tetragonal ordered Hf₀.₅Zr₁.₅Au in No. 99
functional: r2SCAN+rVV10+SOC
remark: doubtful: it includes the strain energy of another functional's geometry
E_f: -0.48 eV per atom

cubic Ni₃Bi₂Se₂ in No. 199, P_Se, 1 in 8
functional: r2SCAN meta-GGA
density of states within about 0.4 eV of the Fermi energy: 0.360 states/eV per atom

monoclinic Hf₆C₅O (010) surface in No. 12, 14.6 Å film
functional: HSEsol
density of states within about 0.2 eV of the Fermi energy: 0.222 states/eV per atom

trigonal NaIrS₂ (101̄0) surface in No. 164, 12.6 Å film
functional: HSE06 hybrid DFT
electron affinity (EA): 3.87 eV

tetragonal LaPdSb₂ (100) surface in No. 129, 4.5 Å film
functional: HSE06 hybrid DFT
remark: doubtful
WF: 4.10 eV

Sr5Ga2Al3Sn in P-6m2, neutral Al vacancy, 33-atom cell, from the pure elements
functional: r2SCAN+SOC
remark: doubtful: it includes the strain energy of another functional's geometry
E_f: 1.66 eV

Sc4AsTe3 in I4/mmm
functional: r2SCAN meta-GGA
a-axis length: 5.770 Å
c-axis lattice parameter: 11.72 Å

rhombohedral Ir₄Sb₄SeS₃ in No. 146
functional: r2SCAN meta-GGA
E_f: -0.58 eV per atom